With BEEF-vdW, we obtain for Lu replacing Sn (Lu_Sn) in A15 Ta₃Sn (1 of 8 replaced) a D(E) averaged from about 0.4 eV below to about 0.4 eV above E_F of 0.962 states/eV per atom. With PBEsol, we obtain for BaIrAl2In2 (Pmc21) a D(E) averaged from about 0.4 eV below to about 0.4 eV above E_F of 0.310 states/eV per atom, a Voigt–Reuss–Hill shear modulus of 36.90 GPa, an isotropic Young's modulus in the Voigt–Reuss–Hill (VRH) scheme of 92.30 GPa, an ω_max(Γ) of the simulation cell of 295.6 cm^-1, an alloy formation enthalpy from the Pmma parent compounds BaIrIn₄ and BaIrAl₄ of 62.78 meV atom⁻¹ and a Poisson's ratio from the Hill-averaged bulk and shear moduli of 0.251. Calculations on As replacing Si (As_Si) in CaAl₂Si₂ (P6₃/mmc) (1 of 12 replaced) with PBEsol yield a D(E) averaged from about 0.4 eV below to about 0.4 eV above E_F of 0.203 states/eV per atom. With r2SCAN, we obtain for a neutral C vacancy (site 2 of 3) in SiC (Imm2) (30-atom cell) a D(E) averaged from about 0.4 eV below to about 0.4 eV above E_F of 0.119 states/eV per atom.